crystal	case	theory	remark	log10 of the rate per molecule in s⁻¹ under 100 Pa of the co-reactant (200 °C)	log10 of the rate per molecule in s⁻¹ under 100 Pa of the co-reactant (300 °C)	log10 of the rate per molecule in s⁻¹ under 100 Pa of the co-reactant (400 °C)
the gas-phase reaction Al(OMe)3 + NH3 → Al(NH2)(OMe)2 + MeOH	-	transition-state theory on r2SCAN-D4//PBE0-D3(BJ)	not checked against measurements; the saddle lies below the separated products; the reactants first form a complex; the barrier from the reactants' complex may be much higher	3.6	4.5	5.1
gas-phase reaction W(OEt)6 + NH3 → W(NH2)(OEt)5 + EtOH	-	transition-state theory on ωB97M-V//PBE0-D3(BJ)	not checked against measurements; the barrier from the reactants' complex may be much higher	-10.4	-8.3	-6.8
gas-phase reaction Mo(EtCp)2H2 + NH3 → Mo(EtCp)H2(NH2) + EtCpH	-	transition-state theory on r2SCAN-D4//PBE0-D3(BJ)	not checked against measurements; the saddle lies below the separated products; the barrier from the reactants' complex may be much higher	-16.6	-13.3	-11.0
gas-phase reaction Zn(OiPr)2 + NH3 → Zn(NH2)(OiPr) + iPrOH	-	transition-state theory on CCSD(T)//PBE0-D3(BJ)	not checked against measurements; the saddle lies below the separated products; the reactants first form a complex; the barrier from the reactants' complex may be much higher	2.6	2.5	2.5
gas-phase reaction MoO2Br2 + SiH4 → MoO2HBr + SiH3Br	-	transition-state theory on CCSD(T)//PBE0-D3(BJ)	not checked against measurements	-9.2	-7.1	-5.6
gas-phase reaction Mg(OEt)2 + NH3 → Mg(NH2)(OEt) + EtOH	-	transition-state theory on r2SCAN-D4//PBE0-D3(BJ)	not checked against measurements; the saddle lies below the separated products; the reactants first form a complex; the barrier from the reactants' complex may be much higher	1.8	3.0	3.9
gas-phase reaction Ru(EtCp)(dmpd) + NH3 → Ru(dmpd)(NH2) + EtCpH	dmpd: 2,4-dimethylpentadienyl	transition-state theory on CCSD(T)//PBE0-D3(BJ)	not checked against measurements; the saddle lies below the separated products; the barrier from the reactants' complex may be much higher	-19.3	-15.6	-13.0
gas-phase reaction Ge(hmds)2 + H2O → Ge(hmds)(OH) + SiMe3(NHSiMe3)	hmds: bis(trimethylsilyl)amido	transition-state theory on ωB97M(2)//PBE0-D3(BJ)	not checked against measurements; the barrier from the reactants' complex may be much higher	-0.5	-0.1	0.2